zinc-blende GaP (F-43m), Au on Ga's site, charge +1, spin 3/2, about Td symmetry, nucleus: Au with 4 P at 2.42 Å, part of the defect and with the most spin / PBEsol on HSE06 geometries (remark: transition-metal guests' couplings missed their lab check; the ground state is unsure; a mean over unlike nuclei or directions; not a gapped ground state in this method; the orbital term is left out, and may be large) / isotropic ¹⁹⁷Au hyperfine coupling a: -22.3 MHz / axial ¹⁹⁷Au hyperfine coupling b (A∥ = a + 2b): 0.00 MHz